Formula; Symmetry; Functional; Result
Pd2Pt9In; P4/mmm; DFT (r2SCAN); "average volume of palladium atoms by Bader partitioning 13.6 Å³; average volume of platinum atoms by Bader partitioning 16.3 Å³; average volume of indium atoms by Bader partitioning 12.4 Å³"
Zr4Ru3Zn; Pmmm; DFT (r2SCAN); "Zr–Ru nearest-neighbor distance 2.81 Å; Zr–Zn nearest-neighbor distance 2.83 Å"